Calculated properties

We ran r2SCAN ΔSCF on r2SCAN+rVV10 geometries on a surface Al atom (bonded to 2 F and O, and to F of the adsorbate; 0.1 Å above the adsorbate-free surface's top heavy atom) beside reacted SiF4 (split into F3Si (on Al, F and O) and F (on Al)) on amorphous Al2O3 with 7.2 F per nm² (coverage 0.90 per nm²) (remark: its lab check passed, but had no case like this; one small patch, and a learned potential made the glass; the surface is metastable, as it has a lower form; other products may be lower) and found that its Al 2p3/2 CLS relative to the substrate component is -0.11 eV, its initial-state part of BE(Al 2p3/2) − BE(substrate Al 2p3/2) is -1.06 eV and its final-state term of ΔEB(Al 2p3/2) relative to the substrate peak is 0.95 eV.